DFT results

compound, space group, system, functional, remark, result, experiment
trigonal Se1 Sn1 Te2 Zn2, "P3̄m1, no. 164", -, PET-OMat-S (machine-learned potential), -, lowest optical phonon at the zone centre (negative if imaginary) -66.39 cm⁻¹, -
ZnF2, P6222, -, DFT-PBEsol, -, lowest optical phonon at the zone centre (negative if imaginary) -41.62 cm⁻¹; mean electronic relative permittivity 1.783; long-wavelength refractive index (mean over directions) 1.335; birefringence (extraordinary less ordinary index) 0.006, "ZnF2 (rutile, P42/mnm): refractive index = 1.497 (single crystal)"
NaFeAs, P4/nmm, -1% uniaxial strain along [001], PET-OMat-S (machine-learned potential), -, lowest optical phonon at the zone centre (negative if imaginary) 125.8 cm⁻¹, -
Pb2HfTiO6, P4/mmm, -, MACE-MPA-0 (machine-learned potential), -, lowest optical phonon at the zone centre (negative if imaginary) -241.1 cm⁻¹, -
hexagonal Al1 Ba1 Ge1, "P6̄m2, no. 187", -, DFT (r2SCAN), doubtful: the smearing may have much effect on the result, lowest optical phonon at the zone centre (negative if imaginary) 55.77 cm⁻¹, -
trigonal Bi2 Sn3, "P3̄m1, no. 164", -, DFT-PBEsol, -, lowest optical phonon at the zone centre (negative if imaginary) 37.26 cm⁻¹, -
cubic Ca1 O4 S1, "F4̄3m, no. 216", under uniaxial strain of -1% in the [111] direction, DFT (r2SCAN), -, lowest optical phonon at the zone centre (negative if imaginary) -28.72 cm⁻¹; mean electronic relative permittivity 1.777; long-wavelength refractive index (mean over directions) 1.333; birefringence (extraordinary less ordinary index) -0.001, "unstrained Ca1 O4 S1 (anhydrite, Cmcm): electronic permittivity = 2.5 (polycrystal, optical frequencies), size of the birefringence = 0.044 (at 589 nm); unstrained Ca1 O4 S1 (phase not stated): refractive index = 1.57 (single crystal, visible light, dry salt)"
tetragonal O2 Pb1 Zn1, "P4/nmm, no. 129", +3% biaxial strain parallel to (001), DFT-PBEsol, -, lowest optical phonon at the zone centre (negative if imaginary) 25.40 cm⁻¹, -
rhombohedral Al1 In1 O3, "R3̄c, no. 167", -, DFT-PBE, -, lowest optical phonon at the zone centre (negative if imaginary) -138.6 cm⁻¹, -
trigonal Nb2 W1, "P3̄m1, no. 164", +1% biaxial strain parallel to (0001), DFT (r2SCAN), -, lowest optical phonon at the zone centre (negative if imaginary) 141.3 cm⁻¹, -
tetragonal Al4 Sr1, "I4/mmm, no. 139", "(100)-plane biaxial strain: +1.6%, cell clamped out of plane", DFT (LDA), -, lowest optical phonon at the zone centre (negative if imaginary) 54.85 cm⁻¹, -
tetragonal ordered Sn₀.₂₅Si₀.₂₅Ge₀.₅, "P4̄m2, no. 115", under uniaxial strain of +2.4% in the [001] direction, DFT-PBE, -, lowest optical phonon at the zone centre (negative if imaginary) 48.34 cm⁻¹, -
monoclinic Br1 Sb3 Se4, "C2/m, no. 12", -, SevenNet-l3i5 (machine-learned potential), -, lowest optical phonon at the zone centre (negative if imaginary) 22.12 cm⁻¹, -
Zr3Sn, Fm-3m, "+4.5% uniaxial strain along [111], other dimensions held", DFT-PBEsol, -, lowest optical phonon at the zone centre (negative if imaginary) 101.3 cm⁻¹, -
monoclinic Pt1 S2 Se2 Zr1, "P2/m, no. 10", -, GFN1-xTB (tight binding), doubtful: it relaxed to a cell whose proportions differ from the given one's by over 8%, lowest optical phonon at the zone centre (negative if imaginary) -65.83 cm⁻¹, -
orthorhombic ordered Zr₀.₅Ti₀.₅Si, "Pmmn, no. 59", -, PET-OMAD-S (machine-learned potential), -, lowest optical phonon at the zone centre (negative if imaginary) -76.57 cm⁻¹, -
rhombohedral Hf5 N8 Si1, "R3̄m, no. 166", -, PET-OMat-S (machine-learned potential), -, lowest optical phonon at the zone centre (negative if imaginary) -53.44 cm⁻¹, -
chalcopyrite CuGaSe₂, -, pressurized to 4 GPa, SevenNet-l3i5 (machine-learned potential), -, lowest optical phonon at the zone centre (negative if imaginary) 52.23 cm⁻¹, -
orthorhombic ordered Sn₀.₅Si₀.₅O₂, "Cmmm, no. 65", -1.2% biaxial strain parallel to (010), RPBE, -, lowest optical phonon at the zone centre (negative if imaginary) 90.39 cm⁻¹, -
trigonal La1 O3 Sc1, "P3m1, no. 156", -, PET-OMat-S (machine-learned potential), -, lowest optical phonon at the zone centre (negative if imaginary) 126.1 cm⁻¹, -
GaAlB2N4, P3m1, -, PET-MAD-S 1.6 (machine-learned potential), -, lowest optical phonon at the zone centre (negative if imaginary) 78.53 cm⁻¹, -
RuNiTi2, P4/mmm, -, PET-OMat-S (machine-learned potential), -, lowest optical phonon at the zone centre (negative if imaginary) 140.7 cm⁻¹, -
monoclinic Ge1 La2 O7 Si1, "Cm, no. 8", -, MACE-MPA-0 (machine-learned potential), -, lowest optical phonon at the zone centre (negative if imaginary) 56.68 cm⁻¹, -
trigonal Te, P3221, "+1.6% uniaxial strain along [11-20], other dimensions held", PBEsol+D3, -, lowest optical phonon at the zone centre (negative if imaginary) 66.61 cm⁻¹, -